{"formula": "CuAl", "sg": "C2/m", "case": "randomly placed Cu vacancies, 3.0 per 100 lattice sites, or 6% of the Cu sites, atoms at rest, averaged over directions", "xc": "PBEsol + Kubo-Greenwood", "remark": "not checked against measurements", "residual (zero-temperature) resistivity [μΩ-cm]": 7.8, "specific residual resistivity of the defects ρ0/c [μΩ cm per % of sites]": 2.6}
{"formula": "bare Mo(110) surface", "case": "As atom (bonded to 3 H, and to Mo of the surface) of intact adsorbed AsH3, coverage 0.89 per nm²", "xc": "r2SCAN+rVV10", "remark": "at best metastable, as a reacted form is lower", "arsenic–hydrogen bond length [angstrom]": 1.51, "bond length between adsorbate As and surface Mo [angstrom]": 2.59, "Δz above the uppermost heavy atom of the adsorbate-free surface [angstrom]": 2.6}
{"formula": "MoSi2", "sg": "I4/mmm", "case": "C11b structure, in shear on (010) along [100], other stresses relaxed", "xc": "r2SCAN meta-GGA", "remark": "not checked against measurements; in r2SCAN an instability sets in before the peak", "engineering shear strain at peak shear stress [%]": 28}
{"formula": "EtSH adsorbed on TiN(111), with a full layer of O in the places of the next N", "case": "coverage 1.08 per nm², intact", "xc": "rev-vdW-DF2", "remark": "not checked against measurements; an idealized termination", "adsorption energy, defined as E(adsorbate/surface) − E(surface) − E(free adsorbate) [eV]": -0.39}
{"formula": "gaseous AcOH", "case": "name: acetic acid", "xc": "binary-encounter-Bethe (BEB) theory on Hartree-Fock orbitals with an ωB97M-V threshold", "total electron ionization (EI) cross-section maximum [Å²]": 7.22}
{"formula": "the Si vacancy on Si-terminated W5Si3-type W5Si3(101)", "case": "top atoms shifted to the lowest form found in the cut's own cell", "xc": "DFT (PBEsol)", "remark": "not checked against measurements; a lower form of the defect may exist", "E_f,eff (300 °C, stoichiometric bulk reference) [eV]": 0.59}
{"formula": "gas-phase dissociative ionization e⁻ + SnH2(thf) → SnH(thf) + H⁺ + 2 e⁻", "case": "thf: tetrahydrofuran", "xc": "CCSD(T)//ωB97X-D3(BJ)", "remark": "not checked against measurements", "0 K thermochemical limit for the reaction [eV]": 16.37}
{"formula": "a-InGaZnO (In:Ga:Zn = 2:1:1)", "case": "O atom (bonded to 3 In at 2.05 to 2.13 Å), defect-free, quenched sample 6", "xc": "LAK on r2SCAN geometries", "remark": "such values missed their lab check; a learned potential made the glass", "oxygen-17 quadrupolar coupling C_Q [MHz]": 4.26}
{"formula": "free-standing HfO2 slab (parent phase: polar orthorhombic Pca21, orientation: (111), cation layers: 5)", "case": "polar axis c, with 1 × (OH⁻ added on the positive face and H⁺ added on the negative face) per 45 Å² cell", "xc": "r2SCAN+rVV10", "remark": "the same calculation in HSE06 missed its lab check; sensitive to the arrangement of H; the k-mesh can miss a band edge", "bulk-based ionization potential (IP) of the positive polar face [eV]": 7.01, "E_vac − E_VBM(bulk) at the negative polar surface [eV]": 6.52}
{"formula": "InGaZnO4 (amorphous, low density, 5.53 g/cm³)", "case": "Zn atom (bonded to 4 O at 1.89 to 2.27 Å), defect-free, quenched sample 6", "xc": "LAK on r2SCAN geometries", "remark": "such values missed their lab check; a learned potential made the glass", "nuclear quadrupole coupling constant C_Q of ⁶⁷Zn [MHz]": 46.5}
{"formula": "gaseous P(iPr)Cl2", "case": "name: dichloro(isopropyl)phosphine", "xc": "PBE0-D3(BJ)//ωB97X-D3(BJ)", "vertical ionization energy [eV]": 9.20}
{"formula": "a-SiO2 in the dried state (surface concentration of free OH: 1.4/nm²) with Si sites that are strained and exposed", "case": "reaction O-H* + Ru(tmm)(CO)3 → O-Ru(CO)3(tmm·H)* (Ru(tmm)(CO)3 = tricarbonyl(trimethylenemethane)ruthenium) at a full inhibitor layer of aniline (bound by aniline → C6H6N* + H*; 1.4 per nm²), 1.45 nm² cell", "xc": "ωB97M-V//r2SCAN+rVV10", "remark": "not checked against measurements; a higher saddle may lie on the way; an unconfirmed saddle; one patch of a glass that a learned potential made; the slab has a lower form", "transition-state level, with the zero of energy at the separated reactants [eV]": 0.68, "surface reaction barrier starting from the adsorbed state [eV]": 1.38, "increase in TS energy caused by the inhibitor, relative to the uninhibited surface, each at its best site [eV]": 0.29}
{"formula": "I⁻ + SiBr3⁺ ion-pair channel of gas-phase SiBr3I under electron impact", "xc": "ωB97M-V//ωB97X-D3(BJ)", "remark": "not checked against measurements", "0 K thermochemical limit for the reaction [eV]": 7.55}
{"formula": "gaseous Ti(N(CH3)2)2Cl2", "case": "10 Pa in 100 Pa of N2", "xc": "unimolecular rate theory on r2SCAN-D4//PBE0-D3(BJ)", "remark": "the same calculation in ωB97M-V missed its lab check on main-group rates", "log10 k_uni (k_uni in s⁻¹, summed over all one-step decomposition channels) at 100 °C": -12.8, "log10 k_uni (k_uni in s⁻¹, summed over all one-step decomposition channels) at 200 °C": -6.1, "log10 k_uni (k_uni in s⁻¹, summed over all one-step decomposition channels) at 300 °C": -1.7, "log10 k_uni (k_uni in s⁻¹, summed over all one-step decomposition channels) at 400 °C": 0.5, "temperature at which the overall one-step unimolecular dissociation rate reaches 0.01 s⁻¹ [°C]": 295}
{"formula": "amorphous In-Ga-Zn oxide (In:Ga:Zn = 1:1:4)", "case": "Zn atom (neighbours O at 1.90, 1.92 and 1.94 Å; nearest metal Zn at 2.91 Å; 2.16 Å from the defect) at an O vacancy (charge +1; the missing O was bonded to 1 In, 1 Ga and 1 Zn; nearest metals In at 1.9 Å, Zn at 2.2 Å, Ga at 2.8 Å, Zn at 3.1 Å and Zn at 3.3 Å)", "xc": "LAK on r2SCAN geometries", "remark": "not checked against measurements; a learned potential made the glass; it may ionize in a larger cell; the isotropic part lacks core polarization; this form is never the stable one in HSE06", "A_iso(⁶⁷Zn) [MHz]": 25.1, "smallest-magnitude ⁶⁷Zn A-tensor principal component [MHz]": 22.6, "⁶⁷Zn HFC tensor principal value of intermediate magnitude [MHz]": 24.1, "⁶⁷Zn hyperfine coupling Azz (largest-magnitude principal value) [MHz]": 28.7}
{"formula": "appearance of O⁺ from gaseous Nb(O)H2 under electron impact (co-products: NbH2 + 2 e⁻)", "xc": "B2GP-PLYP-D3(BJ)//ωB97X-D3(BJ)", "remark": "not checked against measurements", "0 K thermochemical limit for the reaction [eV]": 21.64}
{"formula": "In-Ga-O in the amorphous phase (In:Ga at. ratio 3:1)", "case": "In atom (with a share of the trapped electrons; neighbours O at 2.07, 2.15, 2.16 and 2.19 Å; nearest metal In at 2.87 Å; 2.19 Å from the defect) at an O vacancy (charge 0; the missing O was bonded to 4 In; nearest metals In at 1.8 Å, In at 2.2 Å, In at 2.3 Å, In at 2.4 Å and Ga at 3.6 Å)", "xc": "LAK ΔSCF on r2SCAN geometries", "remark": "not checked against measurements; a learned potential made the glass", "XPS chemical shift ΔEb of the In 3d level relative to its mean in the defect-free film [eV]": -0.32}
{"formula": "a-InGaZnO (In:Ga:Zn = 3:2:1)", "case": "O atom (neighbours Ga at 1.89 Å (which has 4 O), Zn at 2.12 Å (4 O), In at 2.12 Å (5 O), In at 2.20 Å (5 O); 2.66 Å from the defect) at interstitial H (charge 0; as H on metal; nearest metals Zn at 1.7 Å, Ga at 2.5 Å, In at 2.8 Å, Ga at 2.9 Å and In at 2.9 Å)", "xc": "r2SCAN meta-GGA", "remark": "a learned potential made the glass; this form is never the stable one in HSE06", "isotropic ¹⁷O hyperfine constant a_iso [MHz]": -15.6, "principal ¹⁷O hyperfine coupling constant of smallest magnitude [MHz]": -7.2, "¹⁷O hyperfine coupling Ayy (intermediate-magnitude principal value) [MHz]": -7.2, "¹⁷O HFC tensor principal value of greatest magnitude [MHz]": -32.3}
{"formula": "Pca2₁ HfO2 with 6.25% V on cation sites and 3.12% N on anion sites", "case": "stress-free, one quasi-random Hf30V2O62N2 cell, uniform polarization reversal with oxygen crossing the cation planes, through Pbcm", "xc": "DFT (PBEsol)", "remark": "the same calculation in r2SCAN+rVV10 missed its lab check; real films switch at far lower fields", "intrinsic coercive field from the maximum slope of the switching path, forward [MV/cm]": 17.4, "ideal coercive field from the steepest point of the switching energy profile, backward [MV/cm]": 17.3}
{"formula": "a-InGaZnO (In:Ga:Zn = 2:3:1)", "case": "Zn atom (bonded to 4 O at 1.94 to 2.05 Å), defect-free, quenched sample 1", "xc": "LAK on r2SCAN geometries", "remark": "such values missed their lab check; a learned potential made the glass", "nuclear quadrupole coupling constant C_Q of ⁶⁷Zn [MHz]": 30.9}
{"formula": "gas-phase dissociative electron attachment e⁻ + OiPr → iPr + O⁻", "case": "parent molecule: isopropoxyl radical", "xc": "PBE0-D3(BJ)//ωB97X-D3(BJ)", "remark": "not checked against measurements", "0 K thermochemical limit for the reaction [eV]": 2.52}
{"formula": "otherwise clean Si(001)-2×1 with in-plane strain ε∥ = +1.5%", "case": "reaction SiH3* → SiH2* + H* (decomposition of an adsorbed fragment; the group's H moves to a surface Si atom that is three or more bonds from its site, and its Si atom bonds to a surface Si atom that is two bonds from its site) at the two atoms of one dimer (Si-SiH3 and Si-H), 2.44 nm² cell", "xc": "transition-state theory on rev-vdW-DF2//r2SCAN+rVV10", "remark": "r2SCAN+rVV10 missed its lab check on barriers; a bare dimer is flat rather than buckled in some state; a lower path may exist; a spin crossing wasn't calculated; on this stretched face a flat dimer may be lower", "log10 of the rate coefficient for crossing the barrier, in s⁻¹, at 400 °C": 5.6, "log10 of the rate coefficient for crossing the barrier, in s⁻¹, at 600 °C": 7.2, "log10 of the rate coefficient for crossing the barrier, in s⁻¹, at 800 °C": 8.2, "log10 of the rate coefficient for crossing the barrier, in s⁻¹, at 1000 °C": 8.9}
{"formula": "gaseous InCl3(thf)⁻", "case": "doublet, in loosely held pieces, anion of: trichloro(tetrahydrofuran)indium", "xc": "ωB97X-D3(BJ)", "ZPVE [eV]": 3.308}
{"formula": "Sn in place of Nb at the 180° domain wall on (11-20) in R3c LiNbO3", "case": "the Y wall, charge -1, defect at (0, 0, 0) of the non-polar parent's rhombohedral cell, one defect per 82 Å² of wall", "xc": "HSE06 on r2SCAN+rVV10 geometries", "remark": "not checked against measurements; uncorrected for its images' field, which can attract the wall", "defect binding energy at the domain wall, where positive values favor binding [eV]": 0.144, "absolute value of the defect energy difference between the two domains [eV]": 0.001}